DFT results

When Cs2SrBr4 (Cmce) is calculated with r2SCAN+rVV10, the shortest Sr–Br bond length is 2.97 Å and the shortest Cs–Br bond length is 3.52 Å.